We ran r2SCAN on Co2TeSeS2 in Pm (1:1 superlattice) (remark: doubtful: the cells may be in different spin or electronic states, so their differences needn't come from the stated change) and found that its mean bond length at the Te site for 4-fold coordination is 2.529 Å.

When AlInCu2S2TeSe in P1 (1:1 superlattice) is calculated with r2SCAN, the mean bond length at the Te site for 4-fold coordination is 2.628 Å.